According to r2SCAN on r2SCAN+rVV10 geometries, a surface Ir atom (bonded to 9 Ir, and to O of the adsorbate; 0.1 Å above the adsorbate-free surface's top heavy atom; one of 5 alike) beside the adsorbed product of the step RuO4 → RuO3* + O* on pristine iridium (111) substrate (coverage 0.98 per nm²) (remark: the product may have lower forms) has an initial-state Bader charge of Ir (no core hole) of 0.19 e, a q_Bader(Ir) with the core hole (hole charge included) of 0.03 e and an initial-state Ir 4f7/2 CLS range over like atoms (max − min) of 0.27 eV.